We ran DFT (r2SCAN) on the (11-20) surface of CSi3 (space group R3m) (10.2 Å film) and found that its specific surface energy is 0.93 J m-2.